First-principles data

GaN, magnesium at the gallium position complexed with silicon at the gallium position, charge 0, C1 symmetry, local vibrational mode: the 8th highest of 9, in a phonon gap | r²SCAN | angle between the c axis and the displacement of the defect Si atom: 86 deg